Calculated properties

Calculations on Sm3WO6(BO3) [No. 173] with r²SCAN yield a powder d_eff of 0.53 pm/V, a maximum SHG coefficient d for parallel pump and harmonic polarizations of 1.26 pm/V and a Miller's ratio of 0.017 pm/V.

With r2SCAN+rVV10, we obtain for K2Sc2SnS6 [No. 12] (for T = 600 K) a κ_L of 1.4 W/m·K, a k_L (no isotope scattering) of 1.4 W/m·K, a phonon thermal conductivity for a grain size of 100 nm of 1.2 W/m·K, a thermal diffusivity due to phonons of 0.85 mm²/s, an isochoric heat capacity per unit volume of 1.64 MJ/(m³ K) and a heat-capacity-weighted anharmonic linewidth (% of frequency) of 4.9.